Calculated properties

With PBE, we obtain for a neutral indium antisite on the aluminum site (InAl) (site 4 of 5) in trigonal InAl5As6 (P3m1, #156) (48-atom simulation cell, with respect to the elemental phases) (remark: doubtful: it includes the strain energy of another functional's geometry) a formation energy of 0.68 eV. Calculations on a (110) film of NiW (about 9 Å thick, with Ru for the outermost W) with PBEsol yield a N(E) within ~0.2 eV of EF of 1.061 states/eV per atom. Calculations on ScInGa2O6 (P-3m1) with PBEsol (remark: without LO-TO splitting) yield a highest phonon wavenumber at q = 0 (without LO–TO splitting) of 668 cm⁻¹. Calculations on tetragonal PrCuAl3 (I4mm, #107) with PET-OMat-S (machine-learned potential) yield a V/N of 19.3 Å³ per atom. With r2SCAN, we obtain for LiPd2Sn (Fm-3m) a ΔEf of -0.65 eV per atom. With PBEsol, we obtain for Ti3TaAl8 (Cm) a N(E) within ~0.4 eV of EF of 0.440 states/eV per atom. With PBE, we obtain for a (11-20)-oriented surface of rhombohedral K2ClBr (R-3m, #166) (9.0 Å thick) (remark: doubtful: it includes the strain energy of another functional's geometry) a surface formation energy of 0.24 J/m2. With r2SCAN, we obtain for indium replacing gold (InAu) in cubic AuBe (P213, #198) (1/16 substitution) a N(E) within ~0.4 eV of EF of 0.128 states/eV per atom. Calculations on monoclinic Ga2Al3As4Sb (Cm, #8) with PBEsol yield a cell length a of 7.063 angstrom, a unit-cell parameter b of 4.080 angstrom and a lattice constant c of 16.79 angstrom. Calculations on a neutral native oxygen interstitial (O_i) in α-cristobalite silicon(IV) oxide (24-atom supercell, Si-rich conditions) with PBE+D4 (remark: doubtful: it includes the strain energy of another functional's geometry) yield a formation energy of 6.11 eV. With PBE, we obtain for a (11-20)-oriented surface of trigonal VNbN2 (P3m1, #156) (7.8 Å thick) a surface formation energy of 1.34 J/m2. Calculations on the (010) surface of La2FeO2S2 (C2/m) (7.8 Å film) with PBEsol yield a surface formation energy of 0.89 J/m2. Calculations on a (100)-oriented surface of tetragonal indium monobismuthide (P4/nmm, #129) (9.8 Å thick) with PBE (remark: doubtful: it includes the strain energy of another functional's geometry) yield a surface formation energy of 0.37 J/m2. Calculations on a (100)-oriented surface of monoclinic ScGaO3 (C2/m, #12) (6.3 Å thick) with PBE yield a CBM depth below vacuum of 3.06 eV. Calculations on phosphorus replacing nitrogen (PN) (site 6 of 6) in monoclinic InGaN2 (Cm, #8) (1/18 substitution) with r2SCAN yield an energy of substitution of 1.47 eV. Calculations on monoclinic GeSiO4 (C2, #5) with SevenNet-l3i5 (machine-learned potential) yield a ΔEf of -2.19 eV per atom.